{"compound": "Nd2CoMnO6", "space_group": "P21/c", "method": "HSE06", "formation energy from the elements [eV/atom]": -2.65}
{"compound": "Ir₄Si₃ (iridium silicide)", "space_group": "P3̄m1, no. 164", "method": "r²SCAN", "formation energy from the elements [eV/atom]": -0.57}
{"compound": "Ba3La2Sb4", "space_group": "P21/m", "method": "r²SCAN", "formation energy from the elements [eV/atom]": -1.40}
{"compound": "GdNbSiN4", "space_group": "Pna21", "method": "r²SCAN", "formation energy from the elements [eV/atom]": -1.34}
{"compound": "Ga₂TiS₅ (gallium titanium sulfide)", "space_group": "P2/c, no. 13", "method": "r2SCAN+rVV10", "formation energy from the elements [eV/atom]": -1.02}
{"compound": "Ba₃YInSb₄ (barium yttrium indium antimonide)", "space_group": "P2₁2₁2₁, no. 19", "method": "HSE06", "formation energy from the elements [eV/atom]": -1.06}
{"compound": "intermetallic Hf₃TaRh", "space_group": "I4mm, no. 107", "method": "PBEsol", "formation energy from the elements [eV/atom]": -0.29}
{"compound": "AuCAs", "space_group": "Pm, no. 6", "method": "r2SCAN+rVV10", "formation energy from the elements [eV/atom]": 0.03}